Calculated properties

Task: estimate the HSE06 ΔSCF on r2SCAN+rVV10 geometries result for a surface Hf atom (bonded to 6 O, and to O of the adsorbate; 1.9 Å below the adsorbate-free surface's top heavy atom) beside intact adsorbed acetic acid on hydroxylated monoclinic HfO2(-111), with 2.3 terminal OH, 2.3 bridging OH and 2.3 H2O per nm² (coverage 0.76 per nm²) (remark: its lab check passed, but had no case like this; its calibration, in a metal, may not carry over; at best metastable, as a reacted form is lower; less sure for a transition metal in a compound).
Answer: Hf 4f7/2 binding energy (referenced to the vacuum level of the adsorbate-free surface, calibrated to one measured line) 21.23 eV

Q: What does RPBE on r2SCAN geometries give for amorphous Ni₅₀Ta₅₀ with one Ta atom replaced by Bi (averaged over sites) (remark: the same calculation in r2SCAN missed its lab check; a learned potential made the glass; some hops end in hardly any well; only 2 sites gave a value; sites were chosen for an easy hop of the host's atom)?
A: The relative activation energy for vacancy hopping vs Ta (barrier difference less binding) is -1.07 eV.

Q: What does binary-encounter-Bethe (BEB) theory on G0W0 levels//ωB97X-D3(BJ) give for gaseous MgBr(NH2) (name: amidobromomagnesium) (remark: not checked against measurements)?
A: The total electron impact ionisation cross-section at 10 eV is 0.102 Å², the total electron impact ionisation cross-section at 12 eV is 0.867 Å², the total electron impact ionisation cross-section at 15 eV is 2.65 Å², the total electron impact ionisation cross-section at 20 eV is 5.19 Å², the total electron impact ionisation cross-section at 30 eV is 8.14 Å² and the total electron impact ionisation cross-section at 50 eV is 10.0 Å².

Task: estimate the r2SCAN result for a Zn atom (with a share of the trapped electrons; neighbours O at 2.00, 2.06 and 2.12 Å; nearest metal Ga at 2.55 Å; 2.35 Å from the defect) at interstitial H (charge -1; as a hydroxyl; nearest metals Ga at 2.3 Å, Zn at 2.3 Å, Zn at 2.6 Å, Zn at 2.7 Å and Zn at 2.8 Å) in amorphous In-Ga-Zn oxide (In:Ga:Zn = 1:3:6) (remark: such values missed their lab check; a learned potential made the glass; metals trap two of the electrons, and in HSE06 such forms are almost never as stable as charge +1).
Answer: electric quadrupole interaction constant C_Q(⁶⁷Zn) -20.8 MHz and electric-field-gradient (EFG) asymmetry η 0.46

Q: What does r2SCAN give for an extra Sc atom in hydrogenated amorphous silicon nitride (SiN:H) with 20% H (charge +2, mean over cells' lowest sites) (remark: the glass is a bond-switching model; the guest binds to a flaw of the glass in some cells)?
A: The QB(Sc) is 1.72 e and the total magnetic moment is 1 μB.

Q: What does r2SCAN+rVV10 give for a Cl atom (in Cl4Mo; bonded to Mo, and to Ir of the surface; one of 3 alike) of the adsorbed product of the step MoCl5 → MoCl4* + Cl* on pristine iridium (111) substrate (coverage 0.98 × 10¹⁴ cm⁻²) (remark: the product may have lower forms)?
A: The length of the Cl–Mo bond is 2.43 Å, the distance from adsorbate Cl to the bonded surface Ir atom is 2.44 Å and the Δz above the uppermost heavy atom of the adsorbate-free surface is 2.5 Å.

Q: What does RPBE//r2SCAN+rVV10 give for the reaction GeCl3* → GeCl2* + Cl* (decomposition of an adsorbed fragment; the group's Cl moves to a surface Ge atom that is two bonds from its site, and its Ge atom bonds to a surface Ge atom that is two bonds from its site) at the two atoms of one dimer (Ge-GeCl3 and Ge-Cl) on Ge(001)-(2×1) with no spectator adsorbates around the reaction site (cell cross-section 2.56 nm² parallel to the surface) (remark: r2SCAN+rVV10 missed its lab check on barriers; a higher saddle may lie on the way; a state with two lone dangling bonds may have a lower, spin-polarized form; other bonds change too)?
A: The activation energy is 0.74 eV and the Ea,rev is 0.60 eV.

Q: What does RPBE//rev-vdW-DF2 give for the reaction Zr(CH3)2Cp2* → Zr(CH2)(CH3)Cp2* + H* on Al-terminated D023-ZrAl3(110) (remark: this method puts whole depositions too far uphill)?
A: The energy of reaction with all species adsorbed separately is -0.45 eV.